First-principles data

optB88-vdW//rev-vdW-DF2 gives the reaction Ru(hfac)2(CO)2* + O* → Ru(hfac)2(CO)* + CO2* on Ru(0001) (hfac: hexafluoroacetylacetonate) (remark: the same calculation in rev-vdW-DF2 missed its lab check; a lower path, on which other bonds change too, may exist) an activation barrier with respect to the separately adsorbed reactants of 1.98 eV.
PBE0-D3(BJ)//ωB97X-D3(BJ) gives the gas-phase ligand exchange MoHCp(CO)3 + AlCl3 → MoHCl(CO)3 + AlCpCl2 (remark: not checked against measurements) an enthalpy change at 298 K from the separated reactants to the singlet activated complex of step 1 of 2 of 62.3 kJ mol⁻¹.
DD-PBE0 on HSE06 geometries predicts that the calcium–tin complex (Ca_Ga–Sn_Ga) in monoclinic Ga2O3 (charge +1, spin 1/2, on the Ga site with 6 O at a mean 2.00 Å and the Ga site with 6 O at a mean 2.00 Å, about C1 symmetry, nucleus: Sn with 6 O at 2.02 to 2.10 Å, part of the defect, 5.03 Å from the atom with the most spin) (remark: the isotropic part lacks core polarization) has an isotropic ¹¹⁹Sn hyperfine coupling constant A_iso of 3.08 MHz and a ¹¹⁹Sn dipolar hyperfine coupling T (A∥ = a_iso + 2T) of -0.31 MHz.
r²SCAN molecular dynamics gives the recoil ejection of AlF from the surface of F-modified Al(110) (13.3 F nm⁻² added to the bare surface) (AlF kicked as a unit along the outward surface normal, shared ligands included, bound by 1 Al-Al, 5 Al-F and 1 F-Al bonds, Al 2.37 Å below the topmost atom, 0.90 nm² supercell, T = 0 K, one 12.36 eV recoil trajectory) a magnetic moment summed over the atomic spheres of the AlF at 7.68 fs of 0.00 μB, a magnetic moment summed over the atomic spheres of the AlF at 16.6 fs of 0.00 μB, a magnetic moment summed over the atomic spheres of the AlF at 27.33 fs of 0.26 μB, a magnetic moment summed over the atomic spheres of the AlF at 39.33 fs of 0.33 μB, a magnetic moment summed over the atomic spheres of the AlF at 55.7 fs of 0.26 μB and a magnetic moment summed over the atomic spheres of the AlF at 76.85 fs of 0.24 μB.
PBE0-D3(BJ)/SMD//B3LYP-D4 predicts that the H2O2/HF(aq) oxidation of the Si-H bond of Si(OH)-H at the edge of an H-passivated 10-Si-atom cage cut from bulk silicon, mimicking (100) silicon (nonconcerted oxidation, 3 additional explicit H₂O, 1 M preformed etchant complex) (remark: this method missed its lab check) has a largest free energy barrier at 25 °C measured from the reactants or any preceding minimum of 86.2 kJ mol⁻¹ and a log10 k (Eyring, per bond, k in s⁻¹, 25 °C, 1 M preassociated etchant) of -2.3.
LAK on r²SCAN geometries gives a Ga atom (bonded to 4 O; 2.61 Å from the defect) at interstitial H (charge -1; as a hydroxyl; nearest metals Zn at 2.4 Å, In at 2.6 Å, Ga at 2.6 Å, In at 2.7 Å and In at 2.9 Å) in amorphous indium gallium zinc oxide with an atomic ratio of In:Ga:Zn = 3:1:1 (remark: such values missed their lab check; a learned potential made the glass; metals trap two of the electrons, and in HSE06 such forms are almost never as stable as charge +1; includes a lasting rearrangement of the glass) a nuclear quadrupole coupling constant C_Q of ⁷¹Ga of -7.3 MHz.
RPBE//r²SCAN+rVV10 predicts that the reaction Br* + H* → HBr(g) (recombinative desorption) at two neighbouring rebonded atoms at a step's foot (Ge-Br and Ge-H) on otherwise H-terminated Si(001)-(2×1) with rebonded SB steps (4.73 nm² supercell) (remark: not checked against measurements; a state with two lone dangling bonds may have a lower, spin-polarized form) has an energy change of reaction, final state = separated products of 2.06 eV.
r²SCAN+rVV10 gives the band of the C-C stretch of CH3 bonded to C (mixed with the rock of CH3 bonded to C; the 2nd highest in wavenumber of 3 such; one mode per cell) at the reacting site after the step O-H* + Mo(NtBu)2(NMe2)2 → O-Mo(NtBu)2(NMe2)* + HNMe2 on α-cristobalite SiO2(101) surface with 4.9 single silanol groups per nm² (1.6 nm² surface cell) (remark: not checked against measurements; the product may have lower forms) an out-of-plane IR intensity per cell of 0.2 km/mol.
HSE06 predicts that the calcium–tantalum complex (Ca_Zr–Ta_Zr) in monoclinic ZrO2 in P21/c, no. 14 (charge -2, spin 1/2, about C1 symmetry, nucleus: Zr with 7 O at 1.98 to 2.34 Å, 3.9 Å from the atom with the most spin) (remark: hardly checked against measurements for such a metal; the isotropic part lacks core polarization) has a ⁹¹Zr anisotropic hyperfine coupling constant b (A∥ = a + 2b) of 1.20 MHz.
r²SCAN+rVV10 predicts that the band of the skeletal bend at B bonded to two F and two Rh (mixed with the antisymmetric Rh-B stretch of B bonded to two F and two Rh; the lower in wavenumber of 2 such; one mode per cell) at the reacting site before the step F* + BF2* → BF3 (earlier: BF3 dissociates at its bond to F) on pristine Rh(111) slab (1.0 nm² surface cell) has a contrib. of named motion to band of 64 %.
r2SCAN predicts that the P21/c monoclinic phase of ZrO2 with Al dopants on 3.12% of cation sites and V co-dopants on 3.12% (no applied stress, one SQS realization with cell contents Zr30AlVO64) (remark: not checked against measurements) has a ΔE relative to the polar Pca2_1 phase of -48.2 meV per formula unit.
HSE06 predicts that a Ga vacancy near the interface of HfO2 on GaN(0001) (0.9 Å into the GaN from interface 1, the Ga face, (0001), of GaN against HfO2, at a site bonded to 3 N + 1 O) (remark: one site in one model; this method missed its lab check) has a -2/-3 trap level above the GaN valence band edge of 2.06 eV, a distance below the GaN CBM of the Fermi level at which charge states -2 and -3 have equal formation energy of 1.15 eV, a defect level (-2/-3) above E_V of a-HfO2 of 3.12 eV and an E_c − E(-2/-3), amorphous HfO2 of 2.43 eV.
ωB97M-V//ωB97X-D3(BJ) predicts that the gas-phase oxygen transfer IrCl(CO)2 + N2O → IrOCl(CO)2 + N2 (remark: this method missed its lab check on activation energies; part of the path wasn't followed, so the barrier may be higher; strong spin-orbit coupling is left out; a far lower saddle may exist) has an activation enthalpy at 298 K relative to the separated reactants on the singlet surface of 84.7 kJ mol⁻¹.
rev-vdW-DF2 gives adsorbed SiH2Cl2 on Si-terminated NbSi2(10-12) carrying 6.5 pre-adsorbed Br per nm² (supercell area of 1.53 nm²) (remark: this method missed its lab check on clean surfaces; the surface itself rearranges; an adsorbed state may be short-lived; it binds differently on the clean surface) a ΔΔE_ads vs. clean surface (positive = weaker binding) of 0.60 eV.
DD-PBE0 on HSE06 geometries gives an iridium interstitial in α-Al2O3 (charge -2, spin 1/2, about C1 symmetry, nucleus: Al with 6 O at 1.84 to 1.99 Å, 4.37 Å from the atom with the most spin) (remark: a lower, rearranged state exists; the isotropic part lacks core polarization) an isotropic ²⁷Al HFCC of 37.8 MHz and a ²⁷Al anisotropic hyperfine constant b (A∥ = a + 2b) of 2.55 MHz.
HSE06 gives iridium replacing gallium in InGaZnO4 in P2/m, no. 10 (Ga and Zn ordered in rows, charge 0, spin 1, about Cs symmetry, nucleus: Ga with 5 O at 1.91 to 2.04 Å, 3.12 Å from the atom with the most spin) (remark: the isotropic part lacks core polarization) an A_iso(⁶⁹Ga) of -14.5 MHz and an axial hyperfine coupling constant b of ⁶⁹Ga (with A∥ = a + 2b) of 0.37 MHz.
RPBE//PBE0-D3(BJ) gives the gas-phase reaction CH2CCHNH2 → CHCCHNH2 + H (remark: not checked against measurements) a reaction enthalpy at 298 K of 336.7 kJ mol⁻¹.
ωB97M-V//r²SCAN+rVV10 gives H2O2 on GaN(0001) with 75% of top Ga sites capped by OH and 25% by H2O (coverage 0.95 per nm², reacted: split into O2H (on Ga) and H (on O), 1 O-H bond opened) (remark: not checked against measurements; the slab has an unscreened polarization field; the surface is metastable, as it has a lower form; other products may be lower) a reactive adsorption energy from the gas (negative if exothermic) of -0.78 eV.
RPBE//r²SCAN+rVV10 gives the reaction Sn(HCOO)* + F* + HCOOH(g) → Sn(HCOO)2* + HF(g) at a top Sn atom (originally bonded to 6 F) on SnF4(001) (1.65 nm² cell) (remark: not checked against measurements) a ligand uptake energy (negative = exothermic) of 0.41 eV.
r²SCAN+rVV10//rev-vdW-DF2 predicts that the reaction Al(EtCp)(CH3)2* → Al(CH3)2* + (EtCp)* on Al/Ir-terminated IrAl(110) (remark: the same calculation in rev-vdW-DF2 missed its lab check; an adsorbate's ring lies on the surface, and has nearly left its metal) has an E_TS − E_IS, with the adsorbed reactant as initial state of 0.80 eV.
BEEF-vdW on rev-vdW-DF2 geometries gives an ordered monolayer of the thiol C8H18S (R-SH → RS* + H*, R = octyl, H* on a surface anion) on bare hexagonal La2O3(0001) (4.99 molecules per nm², 2 per cell) (remark: this kind of calculation missed its lab check; such changes were mostly too negative; includes a rearrangement of the surface) a coating-induced vacuum level shift without band bending of -0.13 eV.
PBEsol ΔSCF on r²SCAN+rVV10 geometries predicts that an O atom (in OH; bonded to H, and to 2 W of the surface; donating an H bond to O) of reacted BuPO3H2 (split into C4H10O2P (on W) and OH (on W)) on pristine tungsten (110) substrate (surface concentration Γ = 0.67 nm⁻²) (remark: its lab check passed, but had no case like this; other products may be lower) has an O 1s binding energy (referenced to the Fermi level, calibrated to one measured line) of 531.52 eV.
r2SCAN gives the recoil ejection of Ir from the surface of bare Ir(111) (kick along the outward normal to the Ir atom, which has 9 Ir-Ir bonds to the surface and is outermost, 0.76 nm² cell at 0 K) (remark: this method missed its lab check on differences between elements' cohesive energies) an unrelaxed removal energy of neutral Ir (all atoms fixed) of 8.94 eV.
PBEsol on r²SCAN geometries predicts that iridium diffusion by exchange with a vacancy in Nb4N3 in I4/mmm, no. 139 (replacing niobium, with a niobium-site vacancy as its partner) (remark: the same calculation in r2SCAN missed its lab check) has an extrinsic diffusion activation energy (fixed vacancy concentration) of 3.07 eV.
HSE06 on r²SCAN geometries gives an O atom (of a hydroxyl; neighbours In at 2.20 Å (which has 6 O), In at 2.32 Å (6 O); H at 0.980 Å; 0.98 Å from the defect) at interstitial H (charge -1; as a hydroxyl; nearest metals In at 2.5 Å, In at 2.7 Å, In at 2.8 Å, In at 3.2 Å and In at 3.3 Å) in amorphous indium gallium zinc oxide with an atomic ratio of In:Ga:Zn = 4:1:1 (remark: such values missed their lab check; a learned potential made the glass; metals trap two of the electrons, and in HSE06 such forms are almost never as stable as charge +1; includes a lasting rearrangement of the glass) a ¹⁷O quadrupolar coupling constant C_Q of 6.44 MHz and an electric field gradient asymmetry parameter of 0.57.
LAK with a full core hole on r²SCAN geometries predicts that an O atom (neighbours Ga at 1.99 Å (which has 5 O), Ga at 2.02 Å (5 O), Zn at 2.12 Å (4 O), In at 2.25 Å (6 O)) in amorphous In-Ga-Zn oxide (In:Ga:Zn = 3:1:2) (defect-free, quenched sample 7, 1 eV broadening, energy scale calibrated to ZnO's measured peak) (remark: such values missed their lab check; a learned potential made the glass) has a X-ray absorption onset E_onset at the O K edge (0.25 Mb criterion) of 531.95 eV, an O K-edge XAS centroid (528–548 eV) of 538.67 eV, a X-ray absorption peak energy E_p (O K edge, 1st of 3 peaks) of 534.7 eV, an absorption peak position E_peak at the O K edge (peak 2 of 3) of 540.5 eV and an energy of the 3rd of 3 peaks in the O K-edge XAS spectrum of 546.2 eV.
LAK ΔSCF on r²SCAN geometries gives the metal atom (of those within 4 Å) whose 1s level changes most at interstitial H (charge +1) in a-Ga-Zn-O (cation ratio Ga:Zn = 1:5) (remark: not checked against measurements; a learned potential made the glass; some sites include a lasting rearrangement of the glass) a 1σ spread of the Ga 2p core-level binding-energy shift over 6 sites where that atom is Ga of 0.35 eV and a 1σ spread of the Zn 2p core-level binding-energy shift over 22 sites where that atom is Zn of 0.38 eV.
r2SCAN gives a Ge dangling bond (backed by two Si and one Ge) with added NH2 near the interface of SiO2 on relaxed Si0.5Ge0.5(001) (at a depth of 0.9 Å in the Si0.5Ge0.5 from interface 1) (remark: one site in one model; the site was built around H, so may be tight; a lower structure may be missing; not checked against measurements) an E_pass with N2 and H2 molecules, E_F at midgap of Si0.5Ge0.5, negative means exothermic of -1.46 eV and a passivation energy ΔE_pass with NH3 as precursor and 1/2 H2 as by-product (negative = exothermic), E_F at midgap of Si0.5Ge0.5 of -0.47 eV.
r2SCAN gives an O atom (bonded to 1 In and 2 Ga; 2.53 Å from the defect) at an O vacancy (charge +2; the missing O was bonded to 2 In and 1 Ga; nearest metals In at 1.7 Å, Ga at 2.1 Å, In at 2.5 Å, Ga at 2.8 Å and Zn at 3.0 Å) in amorphous indium gallium zinc oxide with an atomic ratio of In:Ga:Zn = 2:3:1 (remark: such values missed their lab check; a learned potential made the glass; includes a lasting rearrangement of the glass) a ¹⁷O quadrupolar coupling constant C_Q of 6.73 MHz and an electric field gradient asymmetry parameter of 0.26.
r2SCAN predicts that CdTe (F-43m) with In on 3.12% of the Cd sites (4.5×10²⁰ cm⁻³) (periodic array of neutral dopants, at the undoped r2SCAN+rVV10 lattice, no spin-orbit coupling) (remark: not checked against measurements; its carriers are neither clearly free nor bound) has a mean energy of the majority-spin In s level in the conduction band (above the valence band edge) of 1.61 eV, a bottom of the majority-spin In s level in the conduction band (above the valence band edge) of 1.52 eV, a top of the majority-spin In s level in the conduction band (above the valence band edge) of 1.66 eV, a filling of the majority-spin In s level in the conduction band of 80 % and a share on In of the majority-spin In s level in the conduction band of 33 %.
r2SCAN predicts that an O atom (bonded to 2 In and 2 Zn; 3.68 Å from the defect) at interstitial H (charge +1; as a hydroxyl; nearest metals Zn at 2.3 Å, Zn at 2.4 Å, In at 2.5 Å, Zn at 2.5 Å and Zn at 2.6 Å) in a-In-Zn-O (cation ratio In:Zn = 1:2) (remark: not checked against measurements; a learned potential made the glass; without the cell's charged background, about 0.2 eV higher per unit of positive charge; with the core hole its sign may differ) has a ΔE_B(O 1s, initial state) with respect to the pristine-film O average of 0.08 eV and a ΔE_B(O 1s, initial state) with respect to the same site in the defect-free cell of 0.11 eV.
r²SCAN+rVV10 gives the reaction O-H* + SnMe(NMe2)3 → O-Sn(NMe2)3* + CH4 (first ligand exchange) on hydroxylated (110) face of rutile SnO2 with 4.7 terminal OH and 4.7 bridging OH per nm² (1.29 nm² supercell) (remark: this method missed its lab check on barriers; a barrierless path may exist; a lower path may exist; other bonds change too; sensitive to the slab's thickness) a reverse barrier from the adsorbed products of 2.53 eV.